| formula | space group | system | theory | remark | result | experiment |
|---|---|---|---|---|---|---|
| trigonal ordered In0.5Ga0.5Sb | No. 156 | +2% biaxial (0001) strain at constant perpendicular cell length | PBE | - | E_strained − E_unstrained 7.806 meV atom⁻¹; ⟨σ∥⟩ (tension positive) 1.766 GPa | - |
| hexagonal WTiSe4 | No. 187 | - | rev-vdW-DF2 | - | cell volume per atom 21 A^3/atom | - |
| Mn3AlC | Pm-3m | spins alternating (111) planes | PBE | - | mass density 6.055 g/cm3; avg. NN distance rNN 2.062 Å | - |
| trigonal GaAlNP | No. 156 | - | PBE | - | E_f -0.4 eV/atom | - |
| Ge3Hf3N8 | P-6 | - | r2SCAN | - | mh* (harmonic average over directions) 1.364 m_0 | - |
| tetragonal TiSi4C5 | No. 119 | - | PBE | without LO-TO splitting | highest optical phonon frequency at Γ 866 cm⁻¹ | - |
| tetragonal RbLi2SrSe4 | No. 107 | - | LDA | - | E_f -1.3 eV/atom | - |
| trigonal In2AlSb2As | No. 156 | - | PBEsol | - | lowest optical-branch frequency at the BZ center (negative for an imaginary mode) 31.82 cm⁻¹ | - |
| trigonal TaSiC2 | No. 156 | P3m1-ordered, unlike-pair fraction 38% | PBEsol | - | near-Fermi-level density of states (DOS, window half-width ≈ 0.4 eV) 0.321 states/eV per atom; total energy with respect to the P63mc-ordered phase -36.12 meV atom⁻¹ | - |
| PtSe2 | - | sheet, +1% biaxial strain in its plane | GFN1-xTB (tight binding) | - | E_strained − E_unstrained 1.747 meV atom⁻¹; avg. in-plane σ2D (tension > 0) 0.686 N/m | - |
| monoclinic TiSiO4 | No. 5 | +2% biaxial (001) strain at constant perpendicular cell length | HSE06+D3(BJ)-ATM | - | calculated VBM–CBM gap 5.4 eV | - |
| rhombohedral GaB3N2P2 | No. 160 | - | vdW-DF-C09 | - | mh* (harmonic average over directions) 0.408 m_0 | - |
| hexagonal ordered Ba0.5Sr0.5Cd5 | No. 191 | - | PET-OMAD-S (machine-learned potential) | - | incompressibility 47 GPa | - |
| orthorhombic SnGe2 | No. 58 | - | PBE | - | a 6.404 Å; length of lattice vector b 7.246 Å; lattice parameter c 3.138 Å; mass density 6.020 g/cm3; avg. NN distance rNN 2.648 Å | - |
| rhombohedral BiFeO3 | No. 161 | under an applied pressure of 2.5 GPa | PBE | - | magnetic moment 0.0 μ_B/atom | BiFeO3 (perovskite): saturation moment per atom = 0.01 μB (in a saturating field, 5 K, weak ferromagnetism of canted antiferromagnet, epitaxial film, SQUID magnetometry) |
| monoclinic Pt2Pd3RuSi3 | No. 6 | -0.75% uniaxial deformation along [100] | r2SCAN | - | a 6.100 Å; length of lattice vector b 3.696 Å; lattice parameter c 6.205 Å; mass density 11.42 g/cm3; avg. NN distance rNN 2.410 Å; min. Si–1NN distance 2.351 Å | - |